First-principles data

crystal  space group  system  theory  remark  energy relative to the P3m1 order with 13% unlike pairs [meV/atom]
WSSe  #156  P3m1 ordering, 33% unlike pairs  GAM  doubtful: it includes the strain energy of another functional's geometry  0.047